Computed values

Ni5CaAs2 in Immm was studied in DFT-r2SCAN, where its calculated band gap equals 0.00 eV.
Ni4U3Si4 in Immm was studied in DFT-r2SCAN, where its mean energy of a set of vacancies equals 2.07 eV.
SrBaSiS4 in P21/m was studied in r²SCAN+U ΔSCF, scaled to measurement, where its estimated energy of Ce³⁺'s lowest 4f-5d absorption equals 3.16 eV.
Within r²SCAN+rVV10, ScSbTe3 in P21/m is found to have a volume of 32.4 Å³/atom.